First-principles data

| formula | case | functional | remark | result |
|---|---|---|---|---|
| reaction Rh(cod)(Cp)* + O* → Rh(cyclo[CH2CH2CHCHCH2CHCHCH])(Cp)* + OH* on Rh(111) | cod: 1,5-cyclooctadiene | rev-vdW-DF2 | this method puts whole depositions too far uphill; a bond is so stretched that an adsorbate may be little more than its pieces | ΔE_r (each adsorbed species calculated separately) -1.27 eV |
| reaction Si2H6* → SiH3SiH2* + H* on Si-terminated CoSi2(111) precovered with 5.4 SiCl per nm² | slab area 1.12 × 10⁻¹⁴ cm² per cell | RPBE//rev-vdW-DF2 | not checked against measurements | ΔE_r (each adsorbed species calculated separately) -0.21 eV |
| amorphous Al2O3 with 7.2 OH per nm² | reaction O-H* + MoO2Cl2 → O-MoO2Cl* + HCl at a full inhibitor layer of methanethiol (bound by MeSH + OH* → CH3S* + H2O; 4.5 per nm²), less one molecule per cell,, 1.11 nm² cell | HSE06-D3(BJ)//r2SCAN+rVV10 | not checked against measurements; one patch of a glass that a learned potential made; the separated products may be too high; the slab has a lower form | reaction energy from the separated reactants to the separated products -0.51 eV |
| surface reaction CH3CH(CH3)NCCHN_ads → CH3C(CH3)NCCHN_ads + H_ads on CoSi(100), Co/Si termination | - | rev-vdW-DF2 | not checked against measurements | ΔE_r (each adsorbed species calculated separately) 0.51 eV |
| surface reaction SiH2Cl_ads → SiHCl_ads + H_ads on NiSi(111), Ni/Si termination | - | r2SCAN+rVV10//rev-vdW-DF2 | not checked against measurements | ΔE_r (each adsorbed species calculated separately) -0.61 eV |
| the reaction cyclo[C(CHCH2)CHCHCHCH]* → cyclo[C(CHCH)CHCHCHCH]* + H* on Al/Co-terminated CoAl(110) | - | r2SCAN+rVV10//rev-vdW-DF2 | not checked against measurements; the slab's lower magnetic state isn't used | ΔE_r (each adsorbed species calculated separately) -0.23 eV |
| reaction AlI* → Al* + I* on the Al/Ni-terminated NiAl(110) surface | - | optB88-vdW//rev-vdW-DF2 | this method puts whole depositions too far uphill | ΔE_r (each adsorbed species calculated separately) 0.56 eV |
| the reaction Ir(cyclo[CCHCHCHCH])* → Ir* + cyclo[CCHCHCHCH]* on Ir(111) | - | RPBE//rev-vdW-DF2 | this method puts whole depositions too far uphill | ΔE_r (each adsorbed species calculated separately) 0.55 eV |